formula & space group & system & theory & remark & result \\
\hline
Cu & Fm-3m & cleavage through a sheet of Hf on Cu sites in the (100) plane, 3.92 Hf per nm² or 1 per 4 primitive cells of the plane, neutral cell, cut between atomic planes 1.79 Å apart & r²SCAN & - & decohesion energy without relaxation at a separation of 2.2 Å beyond the equilibrium interplanar spacing 3.322 J/m^2; rigid separation energy in the large-separation limit 3.696 J/m^2 \\
reaction Ti(CH3)2Cp2* → Ti(cyclo[CCHCHCHCH])(CH3)2(Cp)* + H* on Si-terminated C54-TiSi2(111) precovered with 3.9 N(CH3)2 per nm² & - & 1.82 nm² cell & rev-vdW-DF2 & this method missed its lab check on clean surfaces' barriers; the surface itself rearranges; the layer rearranges into a higher form than its reference, and a lower one may exist; the search may have missed a lower arrangement of the layer; the barrier may be far too high, as the top wasn't joined to the reactant; no saddle, as the path falls straight to the products & top of the proposed energy profile, referenced to the adsorbed reactant 2.41 eV; peak energy of the proposed reaction pathway with respect to the gaseous reactant 1.85 eV \\
a-InGaZnO4 with OH (reconstructed) + 6.9 HCl nm⁻² & - & recoil ejection of ZnCl2 from the surface, kick along the outward normal to the group ZnCl2 as a whole, which has 2 Zn-Cl bonds to the surface and whose Zn lies 2.13 Å below the highest atom, 1.16 nm² cell at 0 K, one trajectory after a recoil of 2.843 eV & r2SCAN molecular dynamics & may be off, as the trajectory didn't conserve energy well; a learned potential made the glass & increase in potential energy at t = 343.3 fs 1.78 eV \\
coherent, periodic (111) multilayer of perovskite-phase SrZrO3 and BaZrO3 & - & 3 and 1 cation planes in turn, stress-free, space group P21, pseudocubic axes a ≤ b ≤ c & LDA & not checked against measurements & lattice constant a 4.069 angstrom; b-axis lattice constant 4.084 angstrom; cell parameter along the c axis 4.084 angstrom; V/Z 67.87 Å3; mean metal–anion–metal bridging angle between octahedra 157.5 degrees; largest absolute difference between a cell angle and 90° 0.3 degrees \\
1T-HfS2 & P-3m1 & Ag replacing Hf & r2SCAN+rVV10 with HSE06 band edges & a lower state may be missing & lower limit of the stable charge states -3 e \\
In-Ga-O in the amorphous phase (In:Ga at. ratio 3:1) & - & O atom (bonded to 3 In and 1 Ga at 2.04 to 2.40 Å), defect-free, quenched sample 5 & HSE06 on r2SCAN geometries & such values missed their lab check; a learned potential made the glass & C_Q (e²qQ/h) of ¹⁷O -2.67 MHz \\
amorphous SiO2 with 4.1 OH per nm² & - & reaction O-H* + SiMe4 → O-SiMe3* + CH4 (first ligand exchange), 1.45 nm² cell & transition-state theory on rev-vdW-DF2//r2SCAN+rVV10 & r2SCAN+rVV10 missed its lab check on barriers; one patch of a glass that a learned potential made; the reference surface relaxed to a lower form & log10 k for the surface reaction of the adsorbed reactant (k in s⁻¹, 300 °C) 1.3; log10 k for the surface reaction of the adsorbed reactant (k in s⁻¹, 400 °C) 3.1 \\
Rh & Fm-3m & Ir randomly substituted for Rh, 25.0 per 100 lattice sites & r2SCAN on PBEsol geometries & - & approximate percentage of the projected density of states at E_F on Rh atoms 79 %; approximate percentage of the projected density of states at E_F on Ir atoms 21 % \\
Si-N bond scission by aqueous HF in Si(OH)3-NHSiH3 (a model cluster for Si3N4) & - & 6 further explicit waters, etchant at 1 mol/L, associative path & ωB97M-V/C-PCM//B3LYP-D4 & this method missed its lab check; ωB97M-V's Si-N barriers are far below those from measured etch rates & Gibbs energy of activation at 25 °C taken as the largest increase from the reactants or any preceding minimum 51.2 kJ/mol; log10 of the Eyring rate constant per bond (s⁻¹) at 25 °C and 1 M etchant 3.8 \\
hydroxylated hexagonal La2O3(0001), with 10.0 OH per nm² & - & surface O atom (bonded to H and 3 La, and to Hf of the adsorbate; donating an H bond to O; 0.1 Å below the adsorbate-free surface's top heavy atom) beside the adsorbed product of the step O-Hf(NMe2)3* + H2O → O-Hf(NMe2)2(OH)* + HNMe2 (earlier: Hf(NMe2)4 binds at O-H and loses NMe2 as HNMe2), coverage 0.83 per nm² & r2SCAN ΔSCF on r2SCAN+rVV10 geometries & its lab check passed, but had no case like this; one of several forms of this termination; the surface is metastable, as it has a lower form; the substrate's O line converged slowly; the product may have lower forms; a little less sure, as it converged slowly & O 1s chemical shift referenced to the substrate's own O 1s line 2.17 eV; core-hole screening contribution to the O 1s BE shift relative to the substrate signal 1.22 eV \\
first intermediate in the cleavage of the Si–O bond of the SiO2 cluster model SiF3-OSiH3 by HF2⁻ in water & - & 2 further explicit waters, etchant at 1 mol/L, associative path; at this point: adduct & ωB97M-V/SMD//B3LYP-D4 & - & bond order (Wiberg) of the Si–O linkage to the departing fragment 0.67; q_IAO(central Si) 2.05 e; partial charge on the leaving oxygen from intrinsic atomic orbital analysis -1.01 e \\
amorphous HfO2 surface at a coverage of 6.7 OH per nm² & - & surface O atom (bonded to 3 Hf, and to Hf of the adsorbate; 2.7 Å below the adsorbate-free surface's top heavy atom) beside the adsorbed product of the step O-Hf(NEtMe)3* + H2O → O-Hf(NEtMe)2(OH)* + HNEtMe (earlier: Hf(NEtMe)4 binds at O-H and loses NEtMe as HNEtMe), coverage 0.84 per nm² & PBEsol ΔSCF on r2SCAN+rVV10 geometries & its lab check passed, but had no case like this; one small patch, and a learned potential made the glass; the product may have lower forms & O 1s binding energy (referenced to the vacuum level of the adsorbate-free surface, calibrated to one measured line) 535.01 eV; O 1s chemical shift referenced to the substrate's own O 1s line 0.50 eV \\
elementary step HCOOH* → HCOO* + H* over Mo(321) in the presence of 1.2 adsorbed PhEt molecules per nm² & - & 1.67 nm² cell, PhEt: ethylbenzene & harmonic transition-state theory on optB88-vdW//rev-vdW-DF2 & the same calculation in rev-vdW-DF2 missed its lab check on clean surfaces' barriers; any barrier to entering the layer is left out & log10(s_r) at 300 °C, with s_r the reactive sticking coefficient without blocking by the layer 0.0 \\
amorphous 3:1:1 indium-gallium-zinc oxide & - & Zn atom (bonded to 4 O; to 5 O without the defect; 2.57 Å from the defect) at an O vacancy with one H 3.6 Å away (charge -1; as H on metal; the missing O was bonded to 2 In and 1 Zn; the metals nearest to the vacant site are In at 1.6 Å, In at 2.1 Å, In at 2.2 Å, Zn at 2.6 Å and Zn at 3.1 Å) & LAK on r2SCAN geometries & such values missed their lab check; a learned potential made the glass; it may ionize in a larger cell; metals trap two of the electrons, and in HSE06 such forms are almost never as stable as charge +1; the sign means little, as η is near 1 & ⁶⁷Zn C_Q -23.6 MHz \\
4H-SiC & - & pair made of vanadium replacing Si and Cl replacing C, on the quasi-cubic site of C and the quasi-cubic site of Si, net spin 1 μB at charge +3 and 2 μB at charge +2 & HISS & this method missed its lab check & charge-state transition level (3+/2+) referenced to the VBM 0.64 eV; charge-state transition level (3+/2+) under the CBM 3.04 eV \\
gas-phase protolysis WH2Cp2 + (CH3)2NNH2 → WH(CH3N(CH3)NH)Cp2 + H2 & - & - & ωB97X-D3(BJ) & - & entropy of activation at 298 K with respect to the free reactants (singlet channel, 1 bar standard state) -174.6 J/(mol K); ZPE correction to the singlet barrier height measured from the isolated reactants -5.7 kJ/mol \\
AlN & - & pair made of H in an interstitial position and Hf replacing Al, charge -1, spin 1/2, about C1 symmetry, nucleus: H with 2 Al at 1.80 to 1.81 Å and 1 Hf at 1.86 Å, part of the defect, 1.86 Å from the atom with the most spin & r2SCAN on HSE06 geometries & - & isotropic component of the ¹H hyperfine tensor -2.49 MHz; ¹H anisotropic hyperfine constant b (A∥ = a + 2b) 2.66 MHz; ∫(ρ↑ − ρ↓) dV over the atom's Voronoi cell 0.003 electrons \\
amorphous 1:2:1 indium-gallium-zinc oxide & - & Ga atom (bonded to 5 O; 3.27 Å from the defect) at an O vacancy holding one H (charge -1; as H on metal; the missing O was bonded to 2 In, 1 Ga and 1 Zn; nearest metals Zn at 1.9 Å, In at 2.3 Å, In at 2.3 Å, Ga at 2.5 Å and In at 3.4 Å) & HSE06 on r2SCAN geometries & such values missed their lab check; a learned potential made the glass; it may ionize in a larger cell; metals trap two of the electrons, and in HSE06 such forms are almost never as stable as charge +1 & nuclear quadrupole coupling constant C_Q of ⁷¹Ga 15.6 MHz \\
Si(110) covered with hydrogen except at the reacting site & - & band of the antisymmetric C-H stretch of CH3 bonded to Ga (4 modes per cell) at the reacting site after the step Ga(CH3)3(g) → Ga(CH3)2* + CH3* (at two bonded surface atoms (bare Si and bare Si)), 1.3 nm² cell & PBEsol & not checked against measurements; the product may have lower forms; rough, from few k-points & I_IR per cell (in-plane, x + y) 33 km/mol \\
CdTe (F-43m) with Li replacing 1.56% of the Cd atoms (2.3×10²⁰ cm⁻³) & - & periodic array of neutral dopants, at the undoped r2SCAN+rVV10 lattice, no spin-orbit coupling & LAK on r2SCAN geometries & the same calculation in HSE06 missed its lab check & doping-induced increase in optical bandgap 0.184 eV; optical effective mass of holes m*_opt 0.619 m_e; intraband plasma frequency 0.709 eV \\
C & Fd-3m & Hf on C's site, in its lowest form at each charge & HSE06 & - & relaxation volume in charge state +1 with the Fermi level at the valence band maximum 15.5 Å3; relaxation volume ΔV_rel of the +1 charge state, Fermi energy at the conduction band edge 16.4 Å3; lowest (most negative or least positive) strain derivative of the formation energy among defect orientations, (001) biaxial tension, charge state +1, Fermi level at the valence band maximum -838 meV/%; maximum dE_f/dε over defect orientations for biaxial tensile strain in the (001) plane, q = +1, E_F at the VBM -784 meV/%; dE_f/dε for uniaxial stress ∥ [110] (ε > 0 in tension, q = +1, E_F = E_VBM, min. over orientations) -575 meV/%; formation energy change per unit tensile strain under [110] uniaxial stress, highest value over orientations, q = +1, E_F at the valence band maximum -255 meV/% \\
rutile TiO2 & P42/mnm & pair made of Mg replacing Ti and F replacing O, charge -1, atom: Mg with 1 F at 2.01 Å and 5 O at 2.02 to 2.04 Å, part of the defect & r2SCAN ΔSCF & such values missed their lab check, which had only other elements; the frozen core may make Mg's shifts 10 to 20% too large & Mg 2p BE shift referenced to the magnesium-on-titanium defect with charge -2 0.18 eV; initial-state term of ΔE_B(Mg 2p) (reference: Mg on the Ti site, defect charge -2) 0.10 eV; core-hole screening contribution to the Mg 2p binding-energy shift with respect to substitutional Mg_Ti with charge -2 0.08 eV \\
GaAs & - & Pt in an interstitial position, charge +1, spin 1/2, about C1 symmetry, nucleus: As with 4 Ga at 2.45 to 2.46 Å, 3.77 Å from the atom with the most spin & DD-PBE0 on HSE06 geometries & rough, as it's sensitive to the k-mesh & quadrupole coupling constant e²qQ/h of ⁷⁵As 8.19 MHz \\
Si dangling bond back-bonded to three Si atoms near the HfO2/Si(001) interface & - & 0.6 Å into the Si from interface 1, the upper (001) face of Si against HfO2, total charge -1, reaction: Si-H + H in a bond of the channel → bare Si + H2 & r²SCAN & one path at one site in one model; the same calculation in HSE06 missed its lab check & ΔE‡ (forward) 0.79 eV \\
dissociation Si2Cl6* → SiCl2SiCl3* + Cl* on the mixed Ni/Si-terminated NiSi(111) surface precovered with 1.9 dmap per nm² & - & 1.54 nm² cell, dmap: 1-dimethylamino-2-propoxide & rev-vdW-DF2 & this method missed its lab check on clean surfaces' barriers; the layer has a lower arrangement that the search missed; the saddle is mainly another motion than the bond's breaking; the clean surface's cell may differ in width & transition-state energy relative to that on the clean surface, both referenced to the gas phase 0.05 eV \\
pristine α-MoO3(010) & - & ligand transfer O* + POCl3 → O-POCl2* + Cl*, which hands Cl to a top Mo atom (originally bonded to 6 O), 1.29 nm² cell & rev-vdW-DF2//r2SCAN+rVV10 & not checked against measurements; the slab may be too thin & pre-reaction adsorption energy, negative for a bound state -0.38 eV; energy of reaction, separated reactants to product 0.37 eV \\
amorphous Si2N2O surface with 1.7 NH2/nm², 3.4 OH/nm² and 3.4 NH/nm² & - & etch step (*N)(*O)2Si(NH2) + HF(g) → (*N)(*O)2SiF + NH3(g) (HF replacing NH2), at the Si that starts bonded to O at 1.63, O at 1.64, N at 1.71 and N at 1.72 Å, whose 1.71 Å bond breaks, 1.18 nm² cell & transition-state theory on HSE06-D3(BJ)//r2SCAN+rVV10 & r2SCAN+rVV10 missed its lab check on barriers; its edge-sharing tetrahedra may be unusually reactive; one patch of a glass that a learned potential made; one site of one small amorphous model; the surface is metastable, as it has a lower form & log10 of the reaction rate per free site in s⁻¹ from the gas phase at 1 Torr and 250 °C 3.5; log10 of the reaction rate per free site in s⁻¹ from the gas phase at 1 Torr and 600 °C 3.0; log₁₀ of the surface reaction rate constant k (s⁻¹) from the adsorbed state at 25 °C 0.4; log₁₀ of the surface reaction rate constant k (s⁻¹) from the adsorbed state at 250 °C 5.8; log₁₀ of the surface reaction rate constant k (s⁻¹) from the adsorbed state at 600 °C 8.7 \\
bare a-Al2O3 & - & Cl atom (bonded to Zr; 1.7 Å above the adsorbate-free surface's top heavy atom) of intact adsorbed ZrCl4, coverage 0.90 per nm² & r2SCAN on r2SCAN+rVV10 geometries & one small patch, and a learned potential made the glass; at best metastable, as a reacted form is lower & Cl Bader charge (ground state) -0.60 e; Bader atomic charge q(Cl) in the core-hole final state, hole charge counted 0.08 e; Bader electrons gained by the adsorbate upon core-hole creation (overestimates the charge transfer) 0.15 \\
antiparallel bilayer of GaSe-type AlS on PtS2 midway between AbC AccA and AbC BaaB stacking & - & sites lettered from the bottom, anions in capitals, strained to a common lattice & LDA & not checked against measurements & energy relative to AbC AccA stacking 20.65 meV per unit cell; vertical distance between the nearest atomic planes of adjacent layers 3.048 angstrom; electrostatic potential difference (vacuum above minus vacuum below) 203.8 mV \\
the reaction Cu(Me-amd)* → Cu(CH3NC(CH3)NCH2)* + H* on Al-terminated θ-CuAl2(001) precovered with 15.7 Al per nm² & - & 1.46 nm² cell, Me-amd: N,N'-dimethylacetamidinate & harmonic transition-state theory on r2SCAN+rVV10//rev-vdW-DF2 & the same calculation in rev-vdW-DF2 missed its lab check on clean surfaces' barriers; the surface itself rearranges; no saddle was found on the path; may be too fast, as any rise to the separated fragments isn't counted & log10 of the reactive sticking coefficient at 300 °C 0.0 \\
P diffusion along the coincidence interface of Cu(111) with Ta-terminated WC-type TaN(0001) & - & matched at 4:3 surface cells, rotated by 30°, TaN strained by -0.6% and -0.6% & PBEsol & the same calculation in r2SCAN missed its lab check; an idealized interface & migration energy of the P–vacancy pair on Cu sites along [-101] 0.83 eV; migration energy of the P–vacancy pair on Cu sites along [1-21] 0.83 eV \\
GaN & - & Hg replacing Ga, charge +1, spin 1, about Cs symmetry, nucleus: N with 3 Ga at 1.95 to 1.96 Å and 1 Hg at 2.29 Å, with the most spin, mean of 2 alike & r2SCAN on HSE06 geometries & - & ¹⁴N quadrupole coupling constant e²qQ/h 2.98 MHz; ∫(ρ↑ − ρ↓) dV over the atom's Voronoi cell 0.440 electrons \\